DFT results

HSE06 hybrid DFT predicts that a N_i center in monoclinic zirconia [P2_1/c] (charge +2, spin 1/2, about C1 symmetry, nucleus: Zr with 7 O at 2.04 to 2.46 Å, 3.3 Å from the atom with the most spin) (remark: the isotropic part is numerically unsure by about 3 MHz; the isotropic part lacks core polarization) has a principal ⁹¹Zr hyperfine value (smallest in size) of -5.59 MHz, a principal ⁹¹Zr hyperfine value (middle in size) of -5.73 MHz and a principal ⁹¹Zr hyperfine value (largest in size) of -9.70 MHz.
HSE06 hybrid DFT predicts that a C_O center in HZO [Pc] (polar orthorhombic phase, Hf and Zr in alternate (001) planes, charge +1, spin 1/2, on the O site with 2 Hf and 2 Zr at a mean 2.19 Å, about C1 symmetry, nucleus: Zr with 7 O at 2.04 to 2.27 Å, 4.52 Å from the atom with the most spin) (remark: this charge is never the stable one; the isotropic part is numerically unsure by about 3 MHz; the isotropic part lacks core polarization) has a principal ⁹¹Zr hyperfine value (smallest in size) of -6.83 MHz, a principal ⁹¹Zr hyperfine value (middle in size) of -6.99 MHz and a principal ⁹¹Zr hyperfine value (largest in size) of -10.1 MHz.